Calculated properties

Calculations on BaBiO2Cl (space group Cmcm) with r²SCAN shifted to the HSE06 gap yield a direct absorption edge (α = 1 μm⁻¹) of 4.80 eV, a calculated onset–gap separation (E_onset − E_gap) of 0.46 eV, a direct absorption edge (α = 10 μm⁻¹) of 5.08 eV, a direct absorption coefficient at 589 nm of 0.00 per μm and an ideal solar cell efficiency η (thickness L = 0.5 μm, direct absorption) of 0.0 %.
With r²SCAN+U shifted to the HSE06 gap, we obtain for Zn2CoWO6 (space group R3) a direct absorption edge (α = 1 μm⁻¹) of 3.49 eV, a calculated onset–gap separation (E_onset − E_gap) of 0.15 eV, a direct absorption edge (α = 10 μm⁻¹) of 3.80 eV, a direct absorption coefficient at 589 nm of 0.00 per μm and an ideal solar cell efficiency η (thickness L = 0.5 μm, direct absorption) of 1.4 %.
With r²SCAN shifted to the HSE06 gap + SOC, we obtain for Fr2LiGaF6 (space group P-3m1) a direct absorption edge (α = 1 μm⁻¹) of 8.04 eV, a calculated onset–gap separation (E_onset − E_gap) of 0.07 eV, a direct absorption edge (α = 10 μm⁻¹) of 8.88 eV, a direct absorption coefficient at 589 nm of 0.00 per μm and an ideal solar cell efficiency η (thickness L = 0.5 μm, direct absorption) of 0.0 %.
Calculations on Rb3K2InI6 (space group C2/m) with r²SCAN+rVV10 shifted to the HSE06 gap yield a direct absorption edge (α = 1 μm⁻¹) of 3.74 eV, a calculated onset–gap separation (E_onset − E_gap) of 0.02 eV, a direct absorption edge (α = 10 μm⁻¹) of 4.23 eV, a direct absorption coefficient at 589 nm of 0.00 per μm and an ideal solar cell efficiency η (thickness L = 0.5 μm, direct absorption) of 0.4 %.